First-principles data

Crystal  Space group  Theory  min. optical phonon freq. at Γ (imag. as negative) [cm⁻¹]
ordered CuGaS1.5Te0.5  C2  MACE-MPA-0 (machine-learned potential)  68.25